Simulation summary

surface reaction chd(ads) → cyclo[CH2CHCHCHCHCH](ads) + H(ads) on Ir(111), chd: 1,3-cyclohexadiene | harmonic transition-state theory on rev-vdW-DF2 (remark: this method missed its lab check on barriers) | log10 k_fwd (s⁻¹) at 200 °C: 9.2 | log10 k_fwd (s⁻¹) at 300 °C: 9.8 | log10 k_fwd (s⁻¹) at 400 °C: 10.3 | log10 k_b (s⁻¹ per site, unit coverages) at 300 °C: 4.5 | log10 of the reactive sticking coefficient at 300 °C: 0.0
Al2Ti (Cmmm, orthorhombic), Ti-rich by 0.2 at.%, lattice parameter a smaller than b | PBEsol + dilute-defect thermodynamics (remark: the same calculation in r2SCAN missed its lab check on diffusion in compounds) | Q_eff (Al vacancy, ∥ c, 300 °C), formation plus migration: 2.42 eV | effective activation energy for diffusion along c via the Al antisite-vacancy pair at 300 °C (formation + migration): 7.11 eV | effective activation energy for diffusion along c via the Ti antisite-vacancy pair at 300 °C (formation + migration): 2.57 eV | effective activation energy of Al interstitial diffusion along the c axis at 300 °C (formation + migration): 4.34 eV
Si3N4 on the polar faces of Al0.25Ga0.75N, Si atom (bonded to 4 N at 1.64 to 1.82 Å; 2.0 Å from the defect's centre; 3.0 Å into the amorphous Si3N4 from the interface at the N face (000-1) of Al0.25Ga0.75N) at an N vacancy (charge -1; 2.3 Å into the amorphous Si3N4 from the interface at the N face (000-1) of Al0.25Ga0.75N) in a stack | PBEsol ΔSCF on HSE06 geometries (remark: atoms' shifts narrowly missed their lab check; one small model of the interface; includes a wider rearrangement of the stack; a bond of the stack has broken; the frozen core made Si's shifts 12% too large in test molecules) | Si 2p CLS vs. the same atom with the defect absent: -1.56 eV | Si 2p ΔBE, initial-state part (with defect minus without, same atom): -1.74 eV | Si 2p chemical shift due to final-state effects, relative to the same atom in the defect-free system: 0.18 eV
gas-phase dissociation InMe(NiPr2)⁺ → InMe⁺ + NiPr2 | ωB97M-V//ωB97X-D3(BJ) (remark: not checked against measurements) | D(0 K): 2.93 eV
Sn(NMe2)4 adsorbed on amorphous HfO2 with 6.7 OH per nm², coverage 0.84 per nm², reacted: SnC8H25N4 (with H from the surface, on Hf and O) | r2SCAN+rVV10 (remark: not checked against measurements; one small patch, and a learned potential made the glass; other products may be lower) | E_ads for reactive adsorption from the gas phase (negative if exothermic): -2.62 eV
α-quartz SiO2, carbon on the oxygen site, total magnetic moment 2 μB for q = 0 and 1 μB for q = -1 | HISS (remark: such values missed their lab check) | lattice relaxation energy in charge state 0, starting from the relaxed structure of charge state -1: 1.35 eV | S_HR in charge state 0, from the geometry of charge state -1: 26 | effective mode energy in charge state 0, one-dimensional 0/-1 configuration coordinate: 44 meV | lattice relaxation energy in charge state -1, starting from the relaxed structure of charge state 0: 1.33 eV | S_HR in charge state -1, from the geometry of charge state 0: 26 | effective mode energy in charge state -1, one-dimensional 0/-1 configuration coordinate: 43 meV
amorphous indium gallium zinc oxide with an atomic ratio of In:Ga:Zn = 2:1:1, In atom (bonded to 5 O; 2.69 Å from the defect) at interstitial H (charge +1; as a hydroxyl; nearest metals Zn at 2.4 Å, Ga at 2.5 Å, In at 2.7 Å, Zn at 2.8 Å and Ga at 3.1 Å) | LAK on r2SCAN geometries (remark: such values missed their lab check, which had only other elements; a learned potential made the glass) | ¹¹⁵In quadrupolar coupling constant C_Q: -471 MHz
TiN (100), bare, tricarbonyl(trimethylenemethane)ruthenium adsorbed, simulation cell cross-section 1.16 nm² | transition-state theory on r2SCAN+rVV10 (remark: not checked against measurements) | Arrhenius parameter E_a of molecular desorption at 250 °C: 1.47 eV | log10 of the attempt frequency for molecular desorption in s⁻¹ at 250 °C: 19.3 | log10 of the first-order rate constant for molecular desorption in s⁻¹ at 150 °C: 1.7 | log10 of the first-order rate constant for molecular desorption in s⁻¹ at 250 °C: 5.1 | log10 of the first-order rate constant for molecular desorption in s⁻¹ at 350 °C: 7.4 | log10 of the first-order rate constant for molecular desorption in s⁻¹ at 450 °C: 9.0
gas-phase reaction GeBr4 → GeBr3 + Br | a collision-limit estimate on ωB97M-V//PBE0-D3(BJ) (remark: not checked against measurements) | upper bound on log10(k∞/s⁻¹) at 200 °C: -13.8 | upper bound on log10(k∞/s⁻¹) at 300 °C: -8.3 | upper bound on log10(k∞/s⁻¹) at 400 °C: -4.4
the gas-phase dissociation MoO2Cl(NMe2) → MoOCl(NMe2) + O | ωB97M-V//ωB97X-D3(BJ) (remark: not checked against measurements; a ground state's spin is unsure) | 0 K bond dissociation energy: 6.28 eV
gas-phase reaction Zn(N(CH3)2)(C2H5) → Zn(N(CH3)2) + C2H5 | ωB97M-V//PBE0-D3(BJ) (remark: not checked against measurements) | enthalpy of reaction at 298 K: 291.7 kJ/mol
orthorhombic Pbca (antipolar) ZrO2 doped with Nb at a 12.5% cation-site fraction, charge balanced by cation vacancies at a 3.12% cation-site fraction, zero stress, one Zr27Nb4O64 special quasirandom structure (SQS) | DFT-PBEsol (remark: not checked against measurements) | calculated energy gap (counting any defect levels): 2.96 eV
a free-standing (101) film of 8 cation layers cut from polar orthorhombic (Pca21) ZrO2, polar axis c, with 1 × (OH⁻ added on the positive face and H⁺ added on the negative face) per 37 Å² cell | r2SCAN+rVV10 (remark: not checked against measurements) | ⟨q_Bader⟩ of cations in cation layer 1 (numbered from the surface that P points to): 2.62 e | ⟨q_Bader⟩ of cations in cation layer 2 (numbered from the surface that P points to): 2.66 e | ⟨q_Bader⟩ of cations in cation layer 3 (numbered from the surface that P points to): 2.68 e | ⟨q_Bader⟩ of cations in cation layer 4 (numbered from the surface that P points to): 2.68 e | ⟨q_Bader⟩ of cations in cation layer 5 (numbered from the surface that P points to): 2.68 e | ⟨q_Bader⟩ of cations in cation layer 6 (numbered from the surface that P points to): 2.68 e
(100) surface of Si0.5Ge0.5 in the 2×1 reconstruction with one H at each end of every dimer, etch step (*Ge)(*GeH)(*Si)SiF + HF(g) + H2O(g) → (*Ge)(*GeH)SiF2 + *SiH + H2O(g) (HF breaking the Si-Si back bond, with H2O as the proton's relay), 1.22 nm² surface cell, reaction at Si breaking its 2.36 Å bond, initial-state bond distances 1.61 Å (F), 2.36 Å (Si), 2.40 Å (Ge) and 2.46 Å (Ge) | transition-state theory on RPBE//r2SCAN+rVV10 (remark: r2SCAN+rVV10 missed its lab check on barriers; one random arrangement of the alloy) | log10 k (k in s⁻¹, reaction from the adsorbed state, 25 °C): -13.1 | log10 k (k in s⁻¹, reaction from the adsorbed state, 250 °C): -2.8
clean (110) face of GaAs, reaction AsH3(g) → AsH2* + H* (dissociative adsorption; AsH2 goes to the Ga atom and H to the As atom) at two bonded surface atoms (bare Ga and bare As), periodic surface cell, 1.35 nm² | r2SCAN+rVV10 | d_As-Ga (new bond, final state): 2.43 Å | d_H-As (new bond, final state): 1.51 Å
amorphous InGaZnO4 of low density (5.53 g/cm³), Ga atom (neighbours O at 1.80, 1.81 and 1.85 Å; nearest metal In at 3.01 Å; 1.34 Å from the defect) at an O vacancy (charge +1; the missing O was bonded to 2 In and 1 Ga; nearest metals Ga at 1.3 Å, In at 1.9 Å, In at 2.7 Å, Ga at 3.3 Å and Zn at 3.6 Å) | HSE06 on r2SCAN geometries (remark: not checked against measurements; a learned potential made the glass; this method's Ga and In couplings were 30 to 70% too small in two measured radicals; the isotropic part lacks core polarization; this form is never the stable one in HSE06) | Ga-69 isotropic HFCC: 847 MHz | gallium-69 principal hyperfine value of least magnitude: 792 MHz | principal ⁶⁹Ga HFCC (middle in magnitude): 795 MHz | ⁶⁹Ga hyperfine tensor eigenvalue of greatest magnitude: 954 MHz
second intermediate in the aqueous cleavage of the Si-H bond of Si-H at a corner of a ten-atom cage cut from silicon and capped with H, as on a (111) face (a cluster model of silicon) by F⁻, 3 further explicit waters, etchant at 1 mol/L, associative path; at this point: with the bond broken and a new group on the center | ωB97M-V/SMD//B3LYP-D4 | IAO charge on the central Si atom: 0.59 e | IAO atomic charge on the departing H atom: -0.49 e | bond order (Wiberg) of the new Si–F linkage: 0.59
reaction Cu(acac)2* → Cu(acac)* + acac* on Al-terminated θ-CuAl2(001) precovered with 2.7 C2H5 per nm², 1.83 nm² cell, acac: acetylacetonate | harmonic transition-state theory on optB88-vdW//rev-vdW-DF2 (remark: the same calculation in rev-vdW-DF2 missed its lab check on clean surfaces' barriers; the saddle has no imaginary mode on a rigid slab; the surface itself rearranges; may be too fast, as any rise to the separated fragments isn't counted) | log10 of the reactive sticking coefficient at 300 °C, neglecting site blocking by the layer: 0.0
Si(110) slab with H atoms on the remaining surface sites, band of the bend of SiH bonded to Ge and two Si (2 modes per cell) at the reacting site before the step SiH2Cl2(g) → SiH2Cl* + Cl* (at two bonded surface atoms (bare Ge and bare Ge)), supercell cross-section 1.3 nm² | DFT-PBEsol | harmonic vibrational frequency (intensity-weighted average): 578 cm^-1
an adlayer of atomic Cl on Al-terminated RuAl(100), 1.07 nm² cell | RPBE//rev-vdW-DF2 (remark: not checked against measurements) | adsorbate formation energy averaged over the layer, 11.2 nm⁻², with the chemical potential set by Cl2(g): -1.53 eV
electron-impact fragmentation of SiHFCl gas into the cation SiFCl⁺ and the atomic anion H⁻ | PBE0-D3(BJ)//ωB97X-D3(BJ) (remark: not checked against measurements) | thermodynamic threshold energy at 0 K: 11.32 eV
aqueous cleavage of the Si-N bond of Si(OH)2-NH in the ring Si(OH)2NH(SiH2NH)2 (a cluster model of silicon nitride) by HF with H3O⁺, 3 more waters included explicitly, 1 mol dm⁻³ etchant with its components already associated, proceeds associatively | r2SCAN-D4/SMD//B3LYP-D4 (remark: this method missed its lab check; ωB97M-V's Si-N barriers are far below those from measured etch rates) | largest free energy barrier at 25 °C measured from the reactants or any preceding minimum: 22.7 kJ/mol | log10 of the per-bond transition state theory rate in s⁻¹ at 25 °C with 1 M preformed etchant complex: 8.8
wz-AlN:Li,Ta with 4.17% Li and 4.17% Ta as percentages of all cation sites, stress-free, Al44Li2Ta2N48 SQS supercell, one configuration, monodomain | r2SCAN+rVV10 (remark: this method missed its lab check) | piezoelectric modulus d33: 7.2 pm/V | piezoelectric modulus d31: -2.8 pm/V | piezoelectric modulus d15: -2.6 pm/V | effective piezoelectric coefficient d33,f of a clamped film along c: 5.36 pm/V
amorphous Al2O3 with 7.2 OH/nm², reaction O-H* + MoCl5 → O-MoCl4* + HCl at a full inhibitor layer of acetylacetone (enol) (bound by Hacac + OH* → C5H7O2* + H2O; 3.6 per nm²), less one molecule per cell,, simulation cell cross-section 1.11 nm² | optB88-vdW//r2SCAN+rVV10 (remark: not checked against measurements; one patch of a glass that a learned potential made; the slab has a lower form; the top may be a constrained point on the way into the layer) | saddle-point energy relative to the isolated reactants: -0.47 eV | ΔE_TS, inhibited minus uninhibited surface, each at its best site: 0.76 eV